Simulation summary

Q: What does DFT-r2SCAN give for Na3CdIn2O6 (C2/m)?
A: The minimum indium–oxygen bond distance d_min is 2.17 angstrom, the minimum cadmium–oxygen bond distance d_min is 2.24 angstrom and the minimum sodium–oxygen bond distance d_min is 2.36 angstrom.

Q: What does DFT-r2SCAN give for the 119Sn Mössbauer spectrum of Ti6GaSn (Pm-3)?
A: The isomeric shift of Sn referred to CaSnO3 or SnO2 is 1.50 mm/s and the quadrupole splitting (QS) at the Sn site is 0.00 mm/s.

Q: What does r²SCAN+rVV10 give for lanthanum fluoride selenide (Pnma)?
A: The volume is 25.1 Å3/atom.

Q: What does DFT-r2SCAN give for YNi2Ge2 (I4/mmm)?
A: The mean Bader charge on yttrium atoms is 1.74 e, the mean Bader charge on nickel atoms is -0.37 e and the mean Bader charge on germanium atoms is -0.50 e.